Calculated properties

rev-vdW-DF2 predicts that the reaction (Cp)* → cyclo[CCHCHCHCH]* + H* on Al-terminated D023-ZrAl3(110) (remark: this method missed its lab check) has an activation energy from the adsorbed reactant of 1.22 eV.
r2SCAN meta-GGA predicts that Zn/Hf co-substituted GaN in the layered hexagonal phase, kept flat, with cation-site fractions of 8.33% and 8.33%, respectively (film constrained in plane to the (0001) net of the wurtzite phase, equibiaxial strain +2%, alloy modeled by one Ga40Zn4Hf4N48 SQS) (remark: not checked against measurements) has a lattice constant a of 3.292 angstrom and a lattice parameter c of 4.876 angstrom.
r2SCAN meta-GGA gives the nearest metal to an H on metal at an O vacancy holding one H (charge -1; with two electrons trapped on metals) in amorphous In-Ga-Zn-O (In:Ga:Zn = 3:1:1) (remark: such values missed their lab check, which had only other elements; a learned potential made the glass; most sites may ionize in a larger cell; some sites include a lasting rearrangement of the glass; most sites are probably less stable than at charge +1) a mean absolute nuclear quadrupole coupling constant C_Q of indium-115 across 11 sites where that atom is indium of 285 MHz, a lowest absolute value of C_Q(¹¹⁵In) across 11 sites occupied by indium of 154 MHz, a magnitude of the ¹¹⁵In NQCC C_Q, highest of 11 In-occupied sites of 439 MHz, a 1σ scatter of absolute ¹¹⁵In C_Q values over 11 sites occupied by In of 76 MHz, a size of the quadrupole coupling C_Q of ¹¹⁵In, mean over the 4 sites where it's bonded to 4 O and 1 H of 339 MHz and a size of the quadrupole coupling C_Q of ¹¹⁵In, mean over the 6 sites where it's bonded to 5 O and 1 H of 250 MHz.
r2SCAN ΔSCF on r2SCAN+rVV10 geometries gives a surface Zr atom (bonded to 7 O, and to F of the adsorbate; 1.6 Å below the adsorbate-free surface's top heavy atom) beside intact adsorbed WF6 on hydroxylated monoclinic ZrO2(-111), with 4.5 bridging OH per nm² (coverage 0.75 per nm²) (remark: its lab check passed, but had no case like this; its calibration, in a metal, may not carry over; a bond of the surface opens; less sure for a transition metal in a compound) a Zr 3d5/2 binding energy (referenced to the vacuum level of the adsorbate-free surface, calibrated to one measured line) of 186.57 eV.
HSE06 ΔSCF on r2SCAN+rVV10 geometries predicts that a Si atom (in CH3Cl2Si; bonded to C and 2 Cl, and to O of the surface) of reacted SiMeCl3 (split into CH3Cl2Si (on Hf and O) and Cl (on Hf)) on bare monoclinic HfO2(-111) (coverage 0.76 per nm²) (remark: its lab check passed, but had no case like this; other products may be lower) has a Si 2p3/2 binding energy (referenced to the vacuum level of the adsorbate-free surface, calibrated to one measured line) of 108.36 eV.
HSE06 on r2SCAN geometries predicts that a Ga atom (bonded to 5 O; 2.38 Å from the defect) at interstitial H (charge +1; as a hydroxyl; nearest metals Ga at 2.4 Å, Ga at 2.4 Å, Ga at 2.6 Å, Zn at 2.7 Å and Zn at 3.1 Å) in amorphous Ga-Zn-O with Ga:Zn = 5:1 (remark: such values missed their lab check; a learned potential made the glass) has a ⁷¹Ga NMR quadrupolar coupling parameter C_Q of 13.1 MHz.
r2SCAN with HSE06 band edges predicts that Pd on B's site in zinc-blende BP (F-43m) (remark: less sure for a partly filled d or f shell; a charge may not be stable) has a charge-state transition level (+2/+1) referenced to the VBM of 0.15 eV and a charge-state transition level (+2/+1) under the CBM of 1.81 eV.
HSE06 on r2SCAN geometries predicts that an O atom (bonded to 1 In and 2 Ga at 1.82 to 2.18 Å) in amorphous In-Ga-Zn-O (In:Ga:Zn = 2:3:1) (quenched structure 6, no defects) (remark: such values missed their lab check; a learned potential made the glass) has a ¹⁷O quadrupole coupling constant (C_Q) of 3.91 MHz.
binary-encounter-Bethe (BEB) theory on G0W0 levels//ωB97X-D3(BJ) gives gaseous MoF5(NHtBu) (name: (tert-butylamido)pentafluoromolybdenum) (remark: not checked against measurements) a total EI cross section (12 eV) of 0.0856 Å², a total EI cross section (15 eV) of 0.951 Å², a total EI cross section (20 eV) of 5.16 Å², a total EI cross section (30 eV) of 12.5 Å², a total EI cross section (50 eV) of 19.7 Å² and a total EI cross section (70 eV) of 22.2 Å².
r2SCAN + harmonic transition-state theory gives interstitial iodine diffusion in RuSi (Pm-3m) (lowest-energy state has I occupying a Si site with that Si displaced, I2 partial pressure 1 bar, assuming dilute solution and no compound) (remark: not checked against measurements; the small cell strains the interstitial, raising its energy; the small cell strains the saddle, raising its energy; one saddle of the network is mostly a move of host atoms, with an assumed prefactor) a log₁₀ of the permeability Φ (atoms m⁻¹ s⁻¹) at 100 °C of -176.1, a log₁₀ of the permeability Φ (atoms m⁻¹ s⁻¹) at 400 °C of -89.9 and a log₁₀ of the permeability Φ (atoms m⁻¹ s⁻¹) at 800 °C of -49.9.
r2SCAN meta-GGA gives a germanium substitutional on titanium in anatase TiO2 (spin-polarized, total moment 1 μB at charge state +1 and 0 μB at charge state 0) (remark: one charge would lose its carrier to a band; the host itself traps this carrier about as well; this method missed its lab check) a charge-state transition level (+1/0) referenced to the VBM of -0.02 eV and a charge-state transition level (+1/0) under the CBM of 2.54 eV.
HSE06 hybrid DFT gives a boron substitutional on silicon neighboring a gallium substitutional on silicon in 4H-SiC (lowest-energy configuration for each charge state) (remark: not checked against measurements) a lowest principal elastic dipole moment at charge 0 (positive sign: defect expands the lattice) of -8.6 eV, an intermediate eigenvalue of the elastic dipole tensor in charge state 0 (positive for lattice expansion) of 1.0 eV and a largest principal value of the elastic dipole tensor in charge state 0 (positive for lattice expansion) of 2.2 eV.
LAK on r2SCAN geometries predicts that a Zn atom (bonded to 4 O; 2.36 Å from the defect) (the higher in coupling of 2 such) at an O vacancy holding two H (charge +2; as one H on metal and a hydroxyl; the missing O was bonded to 3 In; nearest metals In at 2.0 Å, In at 2.1 Å, In at 2.3 Å, Zn at 3.4 Å and In at 3.6 Å) in amorphous In-Zn oxide (In:Zn = 5:1) (remark: such values missed their lab check; a learned potential made the glass) has a ⁶⁷Zn quadrupolar coupling constant C_Q of 17.5 MHz.
HSE06 hybrid DFT gives a fluorine substitutional on oxygen neighboring an yttrium substitutional on hafnium in HfSiO4 (I41/amd) (charge +1, spin 1/2, about Cs symmetry, nucleus: O with 1 Si at 1.69 Å, 1 Hf at 2.27 Å and 1 Y at 2.45 Å, with the most spin) a local p-channel spin population (PAW-sphere projection) of 0.576 electrons.
PBEsol at r2SCAN's lattice predicts that a fluorine substitutional on nitrogen neighboring a manganese substitutional on gallium in GaN (charge +2, Cs symmetry, atom: the defect's F, with 3 Ga and 1 Mn as neighbours) has an Einstein frequency along the stiffest axis (all other atoms fixed) of 234 cm-1.
PBEsol (partly with r2SCAN force constants) + T-matrix and Boltzmann transport gives a nickel substitutional on gallium in GaAs (1×10^20 uncharged defects per cm³, each with 3 unpaired electrons) (remark: the same calculation in r2SCAN missed its lab check; leaves out scattering by the defect's spin or reorientation; from a small supercell, whose images affect the defect strongly; sensitive to a small gap between the defect's levels) a phononic thermal conductivity k_ph at 200 K of 42.9 W/(m·K), a phononic thermal conductivity k_ph at 400 K of 21.6 W/(m·K) and a phononic thermal conductivity k_ph at 600 K of 14.1 W/(m·K).
r2SCAN+rVV10 gives the etch step *RuF3 + *F → RuF4(g) (the Ru is an adatom, and takes F from the terrace) on RuAl(110) with 1.0 F per nm² on its terrace (1.00 nm² cell) (remark: not checked against measurements; a higher saddle may lie on the way; its electronic state is in doubt; r2SCAN+rVV10's magnetism here may be an artefact; the open-shell product is less sure) an overall barrier including desorption (largest rise from any state to a later one) of 5.69 eV.
HSE06 on r2SCAN geometries predicts that an In atom (bonded to 5 O; to 6 O without the defect; 2.85 Å from the defect) at an O vacancy with one H 2.6 Å away (charge -1; as H on metal; the missing O was bonded to 3 In and 1 Zn; the metals nearest to the vacant site are Ga at 1.7 Å, In at 1.7 Å, In at 2.5 Å, In at 2.9 Å and Zn at 3.2 Å) in amorphous In-Ga-Zn-O (In:Ga:Zn = 4:1:1) (remark: such values missed their lab check, which had only other elements; a learned potential made the glass; metals trap two of the electrons, and in HSE06 such forms are almost never as stable as charge +1) has a ¹¹⁵In nuclear quadrupole coupling constant (C_Q) of 301 MHz.
HSE06 on r2SCAN+rVV10 geometries predicts that Ba-doped polar orthorhombic Hf0.5Zr0.5O2 (Pca2₁) with Ba on 3.12% of cation sites and charge-compensating vacancies on 1.56% of O sites (Zr16Hf15BaO63 SQS supercell, one configuration, matched to the polar phase's (001) plane at -3% biaxial strain, own lowest-energy orientation) (remark: not checked against measurements) has a highest occupied level relative to that of the polar Pca2_1 film, aligned at the anions of -0.12 eV and a CBM position referenced to the CBM of the polar Pca21 film, using anion alignment of -0.12 eV.
BEEF-vdW on rev-vdW-DF2 geometries gives an ordered monolayer of the thiol C12H26S (R-SH → RS* + H*, R = dodecyl, H* on a surface anion) on uncoated hexagonal La2O3 (0001) (Γ = 2.99 molecules nm⁻², 2/cell) (remark: not checked against measurements; includes a rearrangement of the surface) an energy change per molecule on reaction of the gas with the uncoated surface (negative if energy is released) of -1.52 eV.
TASK predicts that a near-interface O vacancy in HfO2/SiO2/strained Si0.75Ge0.25(001) (in-plane lattice constant of Si) (in amorphous SiO2, 1.3 Å from interface 1, where the upper (001) face of Si0.75Ge0.25 meets SiO2, with 2 bonds to Si) (remark: one site in one model; not converged with the cell's size; the same calculation in HSE06 missed its lab check) has an effective U for charge state +1 of -1.31 eV.
r2SCAN on r2SCAN+rVV10 geometries predicts that an isolated slab with 6 metal-atom layers built from bulk ferroelectric Pca21 Hf0.5Zr0.5O2 in the (100) orientation (polar along c, Hf and Zr ordered in alternate layers, after adsorption of 2 NH3 on each face of the 26 Å² cell) (remark: not checked against measurements; the bare film is only metastable) has a binding energy per adsorbed NH3 relative to the pristine film (negative for favorable binding) of -0.855 eV.
r2SCAN-D4//ωB97X-D3(BJ) gives the product complex in the MoBr3 + SiBrCl3 abstraction channel of the gas-phase MoBr4 + SiCl3 reaction (quartet spin state) (remark: not checked against measurements) a ΔH_298 with respect to the isolated reactants of -79.1 kJ mol⁻¹.
r2SCAN+rVV10 gives the band of the antisymmetric C-H stretch of CH3 bonded to N (mixed with the antisymmetric C-H stretch of CH3 bonded to C; the higher in wavenumber of 2 such; 2 modes per cell) at the reacting site after the step N-H* + Mo(NtBu)2(NMe2)2 → N-Mo(NtBu)2(NMe2)* + HNMe2 on β-Si3N4(0001) functionalized with NH2 at 6.0/nm² and NH at 6.0/nm² (1.5 nm² supercell) (remark: not checked against measurements; the product may have lower forms) a surface-normal component of the infrared intensity per cell of 3.6 km/mol.
LDA on PBEsol geometries gives bromine atoms randomly occupying tantalum lattice sites in Ta (Im-3m) (concentration of 6.0 per 100 host sites) a density of states at the Fermi level of 1.1 states/(eV atom).
HSE06 hybrid DFT predicts that substitutional beryllium neighboring substitutional magnesium in diamond (C) (charge +1, spin 1/2, about Cs symmetry, nucleus: Mg with 1 Be at 1.91 Å and 8 C at 2.02 to 2.58 Å, part of the defect, 2.02 Å from the atom with the most spin) (remark: the isotropic part lacks core polarization) has a ²⁵Mg HFC principal component A_ii (smallest in magnitude) of -0.97 MHz, a ²⁵Mg A-tensor eigenvalue ranked second by absolute value of 3.64 MHz and a ²⁵Mg principal hyperfine coupling constant of largest magnitude of 11.4 MHz.
PBEsol on r2SCAN+rVV10 geometries predicts that rutile-type TiO2 with 1 substitutional Bi on the Ti sublattice and 1 interstitial H per 16-formula-unit cell (lowest-energy arrangement identified, zero stress, space group P1, ideal rutile cell setting with a ≤ b) (remark: not checked against measurements; the rutile cell can't hold a distortion that may lower it) has a mean Z*_aa(Ti) of 6.04 e, a mean Born charge of titanium in the b direction of 6.13 e, a Born effective charge along c averaged over all Ti ions of 7.29 e, a mean Z*_aa(Bi) of 4.87 e, a mean Born charge of bismuth in the b direction of 4.96 e and a Born effective charge along c averaged over all Bi ions of 6.09 e.
ωB97M-V//ωB97X-D3(BJ) gives an intermediate in the insertion reaction CoCl2 + SiF2 → Co(SiClF2)Cl in the gas phase (quartet, with both the old and the new bonds) (remark: not checked against measurements) a ΔH_298 with respect to the isolated reactants of -72.2 kJ mol⁻¹.
r2SCAN-D4//ωB97X-D3(BJ) predicts that the oxidative addition reaction PtCl2(CO)2 + Cl2 → PtCl4(CO)2 in the gas phase (remark: the same calculation in ωB97M-V missed its lab check on transition metals' reaction enthalpies; the path may end in a higher isomer of the product) has a ΔH_rxn at 298 K of -25.0 kJ mol⁻¹.
transition-state theory on PBEsol gives a lone Y ad-atom on Rh(110) (remark: the same calculation in r2SCAN+rVV10 missed its lab check on barriers; only a scale, as the barrier is under 3 kT) a Γ_hop per path in the easiest direction at 250 °C of 1.3e+11 s⁻¹ and a Γ_hop per path in the easiest direction at 400 °C of 2.1e+11 s⁻¹.
r2SCAN on r2SCAN+rVV10 geometries gives a C atom (in C3H7O; bonded to H, O and 2 C) of reacted acetone (turned into C3H7O (with H from the slab, on Si)) on fully H-covered Si(111) (one terminal H per top Si) (at a coverage of 0.87/nm²) (remark: other products may be lower) a Bader charge on C in the ground state of 0.54 e, a Bader charge on C in the core-hole state, including the charge of the hole of -0.58 e and a Bader electrons gained by the adsorbate upon core-hole creation (overestimates the charge transfer) of 0.17.
r2SCAN meta-GGA predicts that tellurium-doped R3m InGaZnO4 with a dopant concentration of 1.4×10²¹ cm⁻³ (11.1% of the indium sites) (crystal with Ga and Zn in separate layers, periodic array of neutral dopants, at the undoped r2SCAN lattice, a competing form, site symmetry m) (remark: not checked against measurements) has an energy relative to the preferred form with site symmetry m of 0.02 eV, an average distance from Te to its nearest neighbors of 2.183 angstrom, a shortest nearest-neighbour bond length at the tellurium atom of 2.061 angstrom, a longest bond length around Te of 2.322 angstrom and a displacement of the Te atom from its ideal lattice site of 0.12 angstrom.